Simulation summary

1. TiNbGe (space group I4/mmm): HSEsol D(E) averaged from about 0.4 eV below to about 0.4 eV above EF 0.457 states/eV per atom
2. hafnium tantalum selenide (Hf₂TaSe₆), neutral Ta antisite on the Hf site (TaHf) in a sheet, 36 atoms/cell: GGA-PBEsol D(E) averaged from about 0.4 eV below to about 0.4 eV above EF 0.344 states/eV per atom